1. surface step Rh(CH<sub>2</sub>CHCH<sub>2</sub>)(CO)<sub>2</sub>* + O* → Rh(CO)<sub>2</sub>* + CH<sub>2</sub>CH(CH<sub>2</sub>)O* on the (100) face of rhodium: RPBE//rev-vdW-DF2 (remark: the saddle is only one stage's, and another may be higher; a much lower path may exist; DFT didn't follow the whole path) reaction barrier referenced to the separately adsorbed reactants 1.22 eV
2. the reaction NH3* + O* → NH2* + OH* on Al/Cu-terminated η2-CuAl(001) (axes b < c < a): optB88-vdW//rev-vdW-DF2 (remark: the same calculation in rev-vdW-DF2 missed its lab check; a lower minimum lies just before the saddle; the top lies below the separated reactants or products) reaction barrier referenced to the separately adsorbed reactants -0.04 eV
3. reaction HfCpCl3* + SiCl3* → HfCpCl2* + SiCl4* on Si-terminated HfSi(210) (axes b < c < a): rev-vdW-DF2 (remark: this method missed its lab check; the top lies below the separated reactants or products) reaction barrier referenced to the separately adsorbed reactants 1.38 eV
4. the reaction Al(CH3)2* + CuCl* → Al(CH3)2Cl* + Cu* on Al/Cu-terminated θ-CuAl2(101): RPBE//rev-vdW-DF2 (remark: the saddle is only one stage's, and another may be higher; DFT didn't follow the whole path) reaction barrier referenced to the separately adsorbed reactants 0.03 eV
5. TiF4* + SiI3* → TiF3* + SiFI3* step on the (0001) surface of Ti5Si3 with mixed Si/Ti termination: RPBE//rev-vdW-DF2 (remark: the program warned about an electronic state) reaction barrier referenced to the separately adsorbed reactants 1.62 eV
6. Al(CH3CH(CH2)CH3)2(ad) + RuCl2(CO)3(ad) → Al(CH3CH(CH2)CH3)2Cl(ad) + RuCl(CO)3(ad) on RuAl(110) (Al/Ru-terminated): r²SCAN+rVV10//rev-vdW-DF2 (remark: the same calculation in rev-vdW-DF2 missed its lab check; the saddle has no imaginary mode on a rigid slab; the slab's lower magnetic state isn't used) reaction barrier referenced to the separately adsorbed reactants 0.22 eV
7. reaction Mo(C6H6)2* + O* → Mo(cyclo[CCHCHCHCHCH])(C6H6)* + OH* on Mo(321): rev-vdW-DF2 (remark: this method missed its lab check; an adsorbate's ring lies on the surface, and has nearly left its metal; the barrier may be far too high, as the path may not begin at the reactant's lowest pose) reaction barrier referenced to the separately adsorbed reactants 1.48 eV
8. ZrBr<sub>2</sub>* + H* ⟶ ZrBr* + HBr* on the Al-terminated (110) slab of ZrAl<sub>3</sub> in the D0₂₃ structure: optB88-vdW//rev-vdW-DF2 (remark: the same calculation in rev-vdW-DF2 missed its lab check) reaction barrier referenced to the separately adsorbed reactants 2.03 eV